{"compound": "monoclinic Ta₂Zr₃C₅", "space_group": "C2/m", "system": "(100) face, t_film = 14.0 Å", "method": "AM05", "D(E) averaged from about 0.2 eV below to about 0.2 eV above EF [states/eV per atom]": 0.412}